Simulation summary

DFT-LDA run on rhombohedral Sn6GaIn8(0001) surface [R-3], 12.7 Å thick finished: work function φ = 4.0 eV
GGA-PBEsol run on W3NbTe8, freestanding sheet finished: work function φ = 4.8 eV